Computed values

Q: What does GGA-PBEsol give for lithium at the zinc position (Li<sub>Zn</sub>) (site 1 of 3) in triclinic Cd<sub>3</sub>Zn<sub>3</sub>S<sub>5</sub>Se [P1, triclinic] (1 in 6)?
A: The substitution energy is 0.04 eV.

Task: estimate the GGA-PBEsol result for tellurium at the zinc position (Te<sub>Zn</sub>) in tetragonal zinc orthosilicate [I-42d, tetragonal] (1 in 8).
Answer: substitution energy 4.42 eV

Q: What does PET-OMat-S (machine-learned potential) give for germanium at the boron position (Ge<sub>B</sub>) in orthorhombic Li<sub>2</sub>B<sub>2</sub>S<sub>5</sub> [Cmcm, orthorhombic] (1 in 8)?
A: The substitution energy is 1.43 eV.

Q: What does r²SCAN+rVV10 give for Co substituting for V in VIn2AlO6 [R3] (1 in 4)?
A: The substitution energy is 3.28 eV.

Task: estimate the GGA-PBEsol result for lead at the bismuth position (Pb<sub>Bi</sub>) in orthorhombic Cu<sub>4</sub>Sn<sub>3</sub>Bi [Pmm2, orthorhombic] (1 in 4).
Answer: substitution energy 0.07 eV

Task: estimate the BEEF-vdW result for Bi substituting for Sn in CdSn2Te3 [I4/mmm] (1 in 10) (remark: doubtful: it includes the strain energy of another functional's geometry).
Answer: substitution energy 0.20 eV

Q: What does GGA-PBEsol give for sulfur at the tellurium position (S<sub>Te</sub>) in 1T-palladium ditelluride (1 in 36)?
A: The substitution energy is 0.35 eV.

Task: estimate the SevenNet-l3i5 (machine-learned potential) result for chlorine at the fluorine position (Cl<sub>F</sub>) in tetragonal BaMgBiF [P4/nmm, tetragonal] (1 in 8).
Answer: substitution energy 2.10 eV

Q: What does PET-MAD-S 1.6 (machine-learned potential) give for zinc at the titanium position (Zn<sub>Ti</sub>) in tetragonal dititanium carbide [I4<sub>1</sub>/amd, tetragonal] (1 in 16)?
A: The substitution energy is 2.26 eV.

Task: estimate the LDA result for Bi substituting for As in Sr2As [I4/mmm] (1 in 10) (remark: doubtful: it includes the strain energy of another functional's geometry).
Answer: substitution energy 0.47 eV

Q: What does HSE give for iron at the manganese position (Fe<sub>Mn</sub>) in orthorhombic Cd<sub>2</sub>MnHgTe<sub>4</sub> [Pmm2, orthorhombic] (1 in 4) (remark: doubtful: it includes the strain energy of another functional's geometry)?
A: The substitution energy is 0.80 eV.

Task: estimate the HSE result for iron at the molybdenum position (Fe<sub>Mo</sub>) in monoclinic ordered W<sub>0.75</sub>Mo<sub>0.25</sub>S<sub>0.75</sub>Se<sub>1.25</sub> [Pm, monoclinic] (1 in 4) (remark: doubtful: it includes the strain energy of another functional's geometry).
Answer: substitution energy 3.78 eV

Task: estimate the r²SCAN result for Sn substituting for Al in Pd2Au2Al [I4/mmm] (1 in 5).
Answer: substitution energy 1.56 eV

Q: What does HSE give for tin at the indium position (Sn<sub>In</sub>) in trigonal Y<sub>3</sub>IrPdAgIn<sub>3</sub> [P3, trigonal] (1 in 9)?
A: The substitution energy is -0.30 eV.

Task: estimate the LDA result for phosphorus at the sulfur position (P<sub>S</sub>) in monoclinic HfSn<sub>3</sub>S<sub>2</sub>Se<sub>6</sub> [P2/m, monoclinic] (1 in 4) (remark: doubtful: it includes the strain energy of another functional's geometry).
Answer: substitution energy 2.08 eV

Task: estimate the TM result for antimony at the sulfur position (Sb<sub>S</sub>) (site 7 of 10) in trigonal HfZr<sub>3</sub>NbS<sub>10</sub> [P3m1, trigonal] (1 in 30) (remark: doubtful: it includes the strain energy of another functional's geometry).
Answer: substitution energy 3.18 eV

Task: estimate the r²SCAN+D3(BJ) result for S substituting for O (2-fold site) in PdHgRh2O6 [Cmmm] (1 in 18).
Answer: substitution energy 1.27 eV

Q: What does GGA-PBEsol give for As substituting for O (site 1 of 4) in Sr3Sn2O7 [Cmcm] (1 in 28)?
A: The substitution energy is 6.92 eV.

Q: What does r²SCAN give for iron at the cobalt position (Fe<sub>Co</sub>) (4-fold site) in orthorhombic Co<sub>5</sub>B<sub>2</sub>P [Fmmm, orthorhombic] (1 in 20)?
A: The substitution energy is 0.22 eV.

Q: What does GGA-PBEsol give for Au substituting for Cu in Ba2CuO4 [I4/mmm] (1 in 5)?
A: The substitution energy is 0.42 eV.

Q: What does r²SCAN give for iridium at the palladium position (Ir<sub>Pd</sub>) in L12 Pd<sub>3</sub>Sn [Pm-3m, cubic] (1 in 24)?
A: The substitution energy is 1.20 eV.

Q: What does SG4 give for zinc at the lithium position (Zn<sub>Li</sub>) in tetragonal LiCuAl<sub>2</sub>Se<sub>4</sub> [I-4, tetragonal] (1 in 8) (remark: doubtful)?
A: The substitution energy is 2.50 eV.

Q: What does r²SCAN give for nitrogen at the phosphorus position (N<sub>P</sub>) (next to 3 Al and 1 In) in monoclinic InAl<sub>2</sub>P<sub>2</sub>Sb [Cm, monoclinic] (1 in 12)?
A: The substitution energy is 0.65 eV.

Task: estimate the TM result for titanium at the hafnium position (Ti<sub>Hf</sub>) in hexagonal hafnium diboride (1 in 8).
Answer: substitution energy 0.18 eV

Task: estimate the GGA-PBEsol result for vanadium at the titanium position (8-fold site) in hexagonal Ti<sub>5</sub>Ge<sub>3</sub> [P6<sub>3</sub>/mcm, hexagonal] (1 in 20).
Answer: substitution energy 0.34 eV

Q: What does MS0 give for Cd substituting for Au in HfAuIn [F-43m] (1 in 16) (remark: doubtful: it includes the strain energy of another functional's geometry)?
A: The substitution energy is 2.53 eV.

Task: estimate the GGA-PBEsol result for silver at the gold position (Ag<sub>Au</sub>) (14-fold site) in tetragonal Ca<sub>3</sub>ScAu<sub>4</sub> [P4/mmm, tetragonal] (1 in 16).
Answer: substitution energy 0.92 eV

Task: estimate the PET-OMAD-S (machine-learned potential) result for antimony at the silicon position (Sb<sub>Si</sub>) (site 4 of 4) in monoclinic Ti<sub>4</sub>RuNi<sub>3</sub>Si<sub>4</sub> [Pm, monoclinic] (1 in 8).
Answer: substitution energy 1.35 eV

Q: What does r²SCAN give for aluminum at the mercury position (Al<sub>Hg</sub>) (site 2 of 4) in triclinic MgCd<sub>2</sub>Hg<sub>4</sub>Te<sub>7</sub> [P1, triclinic] (1 in 8) (remark: doubtful)?
A: The substitution energy is -0.12 eV.

Task: estimate the HSE result for boron at the carbon position (B<sub>C</sub>) in trigonal AlNbCN [P3m1, trigonal] (1 in 9).
Answer: substitution energy 0.56 eV

Task: estimate the HSE result for magnesium at the zinc position (Mg<sub>Zn</sub>) in cubic UNi<sub>4</sub>Zn [F-43m, cubic] (1 in 4).
Answer: substitution energy 0.33 eV

Task: estimate the GGA-PBEsol result for In substituting for Ga (5-fold site) in LaGa6 [P4/nbm] (1 in 24).
Answer: substitution energy 0.45 eV